{"formula": "RbLuO₂(112̄0) slab", "sg": "P6₃/mmc", "case": "6.8 Å thick layer", "xc": "GGA-PBEsol", "ionization potential [eV]": 3.0}
{"formula": "Al₄NP₃", "sg": "R3m", "case": "substitutional Si impurity at the P site (Si_P) (site 3 of 3), site fraction 1/12", "xc": "r²SCAN", "substitution energy [eV]": 2.8}
{"formula": "Cs₂MnSnTe₄(001) slab", "sg": "Fddd", "case": "12.7 Å thick layer", "xc": "r²SCAN", "largest spin moment on one atom [μB]": 4.202}
{"formula": "CaO₃", "sg": "Aea2", "xc": "r²SCAN", "calculated band gap [eV]": 2.9}
{"formula": "HfS3", "sg": "P21/m", "xc": "r2SCAN+D3(BJ)-ATM", "calculated widest gap near the Fermi level [eV]": 1.455, "calculated gap between filled and empty levels [eV]": 1.455, "observed": "optical gap = 2.8 eV (ZrSe3 type, optical absorption)"}
{"formula": "TaNb₈", "sg": "Immm", "xc": "mBEEF", "density of states within about 0.4 eV of the Fermi level [states/eV per atom]": 1.371}
{"formula": "Hf₂ZrS₃Se₃", "sg": "P31m", "case": "nanosheet, 1L", "xc": "rev-vdW-DF2", "remark": "doubtful", "electron affinity [eV]": 5.2}
{"formula": "Zn₂CdHg₄STe₆", "sg": "Cm", "xc": "Stillinger-Weber (force field)", "volume [Å³ per atom]": 31}
{"formula": "K2HgSiTe4", "sg": "I-42m", "case": "Au substituting for Hg, 1 in 4", "xc": "GGA-PBEsol", "substitution energy [eV]": 0.9}
{"formula": "MgY₂Ag", "case": "slab model of the (110) surface, ≈10-Å-thick layer", "xc": "MS-B86bl", "density of states within about 0.2 eV of the Fermi level [states/eV per atom]": 0.965}
{"formula": "BaNiO₂(100) slab", "sg": "Cmcm", "case": "8.4 Å thick layer", "xc": "r2SCAN+rVV10", "surface energy [J/m²]": 1.5}
{"formula": "Cu₂CdSiS₂Se₂", "sg": "C2", "case": "substitutional Ga impurity at the Cd site (Ga_Cd), site fraction 1/4", "xc": "PBEsol+D3", "remark": "doubtful", "net spin moment of the cell [μB]": 0.064, "largest spin moment on one atom [μB]": 0.019}